Simulation summary

Q: What does r2SCAN+rVV10 give for RbAgTe (P4/nmm)?
A: The volume per atom is 32.1 Å3/atom.

Q: What does DFT-r2SCAN give for ScPd3Ag (Cmmm)?
A: The density ρ is 9.80 g/cc, the atomisation energy per atom is 4.50 eV atom⁻¹ and the density of states at the Fermi level is 0.27 per eV per atom.